Task: estimate the CCSD(T)//ωB97X-D3(BJ) result for the vapor-phase ligand metathesis of SiH2ClCH3 with BH3 giving SiH3Cl and BH2CH3 (remark: not checked against measurements).
Answer: enthalpy of activation at 298 K (singlet pathway, from separated reactants) 61.7 kJ/mol

Q: What does r2SCAN-D4//ωB97X-D3(BJ) give for the gas-phase reaction Hf(CH3O)(MeCp)2(CH3) + Si(NH2)4 → Hf(CH3O)(MeCp)(CH3)(NH2) + Si(NH2)3(cyclo[C(CH3)CHCHCHCH]) (second reactant: a molecular model of an amino group; surface modeled: silicon nitride) (remark: not checked against measurements; the saddle lies below the separated products; another of the model's groups binds in the highest saddle, which may lie too low)?
A: The enthalpy of activation at 298 K (singlet pathway, from separated reactants) is 115.4 kJ/mol.